{"formula": "Ga2CuAsS2", "sg": "No. 119", "xc": "r2SCAN+D3(BJ)+SOC", "enthalpy of formation [eV atom⁻¹]": -0.62}